| Crystal | Symmetry | Method | G-modulus [GPa] | Tensile modulus [GPa] |
|---|---|---|---|---|
| Ta7Nb8C16Bi | P-1 | r2SCAN | 202 | 493 |